First-principles data

At the a learned potential, quasi-harmonic to first order, on a structure that the potential relaxed and DFT didn't level, KSrGeNbO6 (F-43m) shows a thermal expansion coefficient along the c axis at 300 K from a machine-learned potential of 7.4 ppm/°C. According to a learned potential, quasi-harmonic to first order, on a structure that the potential relaxed and DFT didn't, MnAl2O5 (Cmcm) has a thermal expansion coefficient along the c axis at 300 K from a machine-learned potential of 7.8 ppm/°C. At the a learned potential, quasi-harmonic to first order, on a structure that the potential relaxed and DFT didn't level, Zr4O (Cmce) shows a thermal expansion coefficient along the c axis at 300 K from a machine-learned potential of 8.8 ppm/°C. At the a learned potential, quasi-harmonic to first order, on a structure that the potential relaxed and DFT didn't level, TaNb3N4 (P-6m2) shows a thermal expansion coefficient along the c axis at 300 K from a machine-learned potential of 3.7 ppm/°C.